Computed values

PBEsol on HSE06 geometries predicts that an N vacancy (charge +1; 1.5 Å into the GaN from the interface at the Ga face (0001) of GaN; nearest its centre are O at 0.1 Å, Ga at 2.0 Å and Ga at 2.0 Å) in a stack of Al2O3/GaN(0001) (remark: atoms' shifts narrowly missed their lab check; one small model of the interface; the glass has partly ordered; includes a wider rearrangement of the stack; atoms move off their sites) has a mean defect-induced chemical shift of the nitrogen 1s binding energy (initial state, 2 atoms, higher-valued of 2 environments at 3.1 Å from the defect centre) of 0.30 eV, a defect-induced N 1s core-level binding energy shift (initial-state approximation, mean of 6 atoms at 3.2 Å from the defect centre) of 0.25 eV, an initial-state O 1s binding energy shift due to the defect, for a single atom 3.2 Å from the defect centre of 0.39 eV and an initial-state Al 2p binding energy shift due to the defect, for a single atom 3.4 Å from the defect centre of -0.15 eV.